{"formula": "gas-phase reaction TiBr4 + NH3 → TiBr3(NH2) + HBr", "xc": "ωB97M-V//PBE0-D3(BJ)", "remark": "not checked against measurements", "G(products) − G(reactants) at 700 K and 1 bar [kJ/mol]": 33}